DFT results

When CuGa2I7 (P1) is calculated with r2SCAN+rVV10, the formation energy is -0.48 eV/atom.
When PbZrF6 (lead hexafluorozirconate) (Pmma) is calculated with r2SCAN+rVV10, the magnetic moment is 0.00 μB/atom.
We ran r2SCAN0 on CsMgF3 (cesium magnesium fluoride) (P6_3/mmc) and found that its magnetic moment is 0.00 μB/atom.
We ran DFT (r2SCAN) on half-Heusler DyAuSn and found that its bulk modulus is 92 GPa.
We ran DFT-PBE on BaSeO3 (P213) and found that its magnetic moment is 0.00 μB/atom.
When BaVS3 (C2/c) is calculated with DFT (r2SCAN), the formation energy is -1.54 eV/atom.
We ran hybrid DFT (HSE06) on CuMg2AlSe4 (I-42m) and found that its calculated least direct gap is 2.72 eV, its density is 3.91 g/cm³ and its energy above competing phases is 13 meV/atom.
We ran DFT (LDA) on Be3Al2Si5C8 (P3m1) and found that its formation energy is -0.21 eV/atom.
When K2NaInF6 (Fm-3m) is calculated with DFT-PBE, the formation energy is -2.72 eV/atom.
We ran DFT (r2SCAN) on CaZn2Si2 (I4/mmm) and found that its shear modulus is 40 GPa and its Young's modulus is 103 GPa.
When TiRuOsGe (P4/nmm) is calculated with DFT-PBE, the density is 12.03 g/cm³, the energy above competing phases is 20 meV/atom, the cohesive energy is 6.56 eV/atom and the states at Fermi level is 0.03 per eV per atom.
We ran r2SCAN+rVV10 on Ni2BeBi (P4/nmm) and found that its formation energy is -0.16 eV/atom.